* InGe$_{2}$Te$_{3}$ (Immm, orthorhombic): r2SCAN+rVV10 net spin moment 0.00 μB/atom
* SnIrSe (Pbca, orthorhombic): HSE06 hybrid DFT computed band gap 1.24 eV